When hexagonal C1 Nb2 Sn2 (P63/mmc) is calculated with r²SCAN, the density is 8.02 g/cm³, the cohesive energy is 5.73 eV/atom and the states at Fermi level is 0.372 per eV per atom.
We ran r²SCAN on ErOs (Pm-3m) and found that its density is 15.70 g/cm³, its energy above competing phases is 217 meV/atom and its states at Fermi level is 1.08 per eV per atom.
We ran r²SCAN on LiSc2C (P3m1) and found that its density is 2.32 g/cm³, its energy above competing phases is 114 meV/atom, its cohesive energy is 4.63 eV/atom and its states at Fermi level is 0.29 per eV per atom.
When rhombohedral Al1 Ge14 Si1 (R3m) is calculated with r²SCAN, the density is 4.88 g/cm³, the energy above competing phases is 30 meV/atom, the cohesive energy is 3.88 eV/atom and the states at Fermi level is 0.20 per eV per atom.
When Tb5NiBi2 (Pnma) is calculated with r²SCAN, the density is 9.52 g/cm³ and the states at Fermi level is 0.599 per eV per atom.
When GaPaO4 (P2/c) is calculated with r²SCAN, the density is 8.61 g/cm³, the energy above competing phases is 36 meV/atom and the cohesive energy is 6.51 eV/atom.
When trigonal Be1 La1 Mg1 N4 P1 (P31) is calculated with r²SCAN, the density is 4.78 g/cm³, the energy above competing phases is 28 meV/atom and the cohesive energy is 5.22 eV/atom.
We ran r²SCAN on Mg6VMn3Fe5H30 (P1) and found that its density is 3.47 g/cm³ and its energy above competing phases is 29 meV/atom.
When cubic Cs8 N16 Ta5 V3 (P-43m) is calculated with r²SCAN, the density is 5.98 g/cm³, the energy above competing phases is 12 meV/atom and the cohesive energy is 5.30 eV/atom.
When monoclinic Mo1 O3 (P21/c) is calculated with r²SCAN+U+rVV10, the density is 4.74 g/cm³. As measured, Mo1 O3 (orthorhombic layer structure, Pbnm, Pnma) has a density of 4.709 g/cm³ (298 K, from lattice parameters).
When InZr2SiS2 (P-3m1) is calculated with r²SCAN, the density is 4.98 g/cm³, the cohesive energy is 5.16 eV/atom and the states at Fermi level is 0.268 per eV per atom.
When LiZn6Mo16TcO56 (P1) is calculated with r²SCAN, the density is 3.36 g/cm³, the energy above competing phases is 70 meV/atom and the cohesive energy is 5.28 eV/atom.
We ran r²SCAN on Ti6Al4Bi (P4/nmm) and found that its density is 5.30 g/cm³, its energy above competing phases is 15 meV/atom, its cohesive energy is 4.45 eV/atom and its states at Fermi level is 0.73 per eV per atom.
When Ba6V12O35(O2) (P1) is calculated with r²SCAN, the density is 3.94 g/cm³, the energy above competing phases is 24 meV/atom and the cohesive energy is 5.92 eV/atom.
We ran r²SCAN on double half-Heusler Ti2FeNiSb2 and found that its density is 7.42 g/cm³, its energy above competing phases is -71 meV/atom and its cohesive energy is 4.54 eV/atom.
When Zr2Te2I (P-3m1) is calculated with r²SCAN+D4, the density is 6.61 g/cm³ and the states at Fermi level is 0.673 per eV per atom.
When rhombohedral In1 Ta4 Te8 (R3m) is calculated with r²SCAN, the density is 8.47 g/cm³, the energy above competing phases is 11 meV/atom and the cohesive energy is 4.43 eV/atom.
We ran r²SCAN on orthorhombic Ce1 O8 Th3 (Pmmm) and found that its density is 9.30 g/cm³, its energy above competing phases is 6 meV/atom and its cohesive energy is 7.78 eV/atom.
We ran r²SCAN on triclinic Gd1 O16 Rb1 Sn12 Sr2 (P1) and found that its density is 5.70 g/cm³, its energy above competing phases is 95 meV/atom and its cohesive energy is 4.68 eV/atom.
When Sr2GaPbN (P21/m) is calculated with r²SCAN+rVV10, the density is 6.01 g/cm³, the energy above competing phases is 2 meV/atom, the cohesive energy is 3.71 eV/atom and the states at Fermi level is 0.10 per eV per atom.
When monoclinic B1 O3 Sc1 (C2/c) is calculated with r²SCAN, the density is 3.33 g/cm³, the energy above competing phases is 30 meV/atom and the cohesive energy is 6.99 eV/atom. In the lab, B1 O3 Sc1 (calcite type, R-3c) shows a density of 3.45 g/cm³.
When orthorhombic Ca1 Gd1 Tl2 (Amm2) is calculated with r²SCAN, the density is 8.57 g/cm³, the energy above competing phases is 56 meV/atom, the cohesive energy is 3.02 eV/atom and the states at Fermi level is 0.50 per eV per atom.
We ran HSEsol on orthorhombic F1 O35 Pb12 Tc1 Ti11 (Fmm2) and found that its density is 8.20 g/cm³.
We ran r²SCAN+rVV10 on rhombohedral Pb2 S3 Tl2 (R-3m) and found that its density is 7.87 g/cm³, its energy above competing phases is 1 meV/atom and its cohesive energy is 3.44 eV/atom.